Na2FeO4 (space group Cmcm) by GGA-PBEsol → largest spin moment on one atom 1.256 μB
GaO3Sc (space group No. 194), +2% biaxial strain in (0001), no Poisson relaxation by GGA-PBEsol → mean distance to the nearest neighbour 1.993 Å, shortest distance from Ga to its first shell of neighbours 1.937 Å, longest distance from Ga to its first shell of neighbours 1.961 Å
ordered In0.5Al1.5O3 (space group No. 146), same cell size and shape as InGa3O6 by GGA-PBEsol (remark: doubtful) → hole mass (harmonic mean over directions) 3.785 m_e
rhombohedral Bi2Se3 (space group No. 166) by TASK → computed band gap 0.93 eV; vs experiment: band gap = 0.27 eV (tetradymite, 298 K)
B2 NiAl (space group Pm-3m), +1% biaxial strain in the (001) plane, other dimensions held by MEAM (force field) (remark: without LO-TO splitting) → highest zone-center phonon 298 cm⁻¹
Mn3NRu (space group No. 5) by GGA-PBEsol (remark: not the ground state; doubtful) → density of states within about 0.2 eV of the Fermi level 1.046 states/eV per atom, spin polarisation near the Fermi level 10.87 %, largest spin moment on one atom 2.351 μB
Ni3PtSi4 (space group No. 146), P = 12 GPa by PET-OMAD-S (machine-learned potential) → volume 11.4 Å³ per atom
cubic CdF2, same cell size and shape as CaF2 by HSE06 hybrid DFT → computed band gap 5.09 eV; vs experiment: unstrained CdF2 (cubic fluorite, Fm-3m): band gap = 8.0 eV
spinel Cr2MgS4 by LAK → volume 19.4 Å³ per atom
Cr2HfTiN4 (space group P2/m) by revPBE (remark: doubtful) → density of states within about 0.2 eV of the Fermi level 0.257 states/eV per atom, spin polarisation near the Fermi level -65.23 %, largest spin moment on one atom 2.416 μB
TaNbFe4Ga2 (space group R-3m) by GGA-PBE → formation energy -0.30 eV per atom
Al2Be2NiZn (space group No. 6) by GGA-PBE → mean distance from the Ni site to its 11 nearest neighbours 2.428 Å